HSE06 ΔSCF on r²SCAN+rVV10 geometries predicts that a surface Al atom (bonded to 5 O, and to O of the adsorbate; 2.0 Å below the adsorbate-free surface's top heavy atom) beside intact adsorbed RuCpEt(CO)2 on a-Al2O3 with OH coverage of 7.2 nm⁻² (θ = 0.90 nm⁻²) (remark: its lab check passed, but had no case like this; one small patch, and a learned potential made the glass; the surface is metastable, as it has a lower form) has an Al 2p3/2 binding energy shift relative to the substrate peak of 0.87 eV.